Calculated properties

According to SCAN, Mg$_{\mathrm{Cd}}$ (q = 0) (site 2 of 2) in ordered Mg$_{0.375}$Cd$_{0.375}$Zn$_{0.25}$O (Amm2) (32-atom supercell, referenced to the pure elements) (remark: doubtful: it includes the strain energy of another functional's geometry) has a defect formation energy of -3.4 eV. At the r2SCAN+rVV10 level, Pb$_{\mathrm{S}}$ (q = 0) (next to 6 Pb) in PbSnS$_2$ (R-3m) (32-atom supercell, referenced to the pure elements) shows a defect formation energy of 3.4 eV.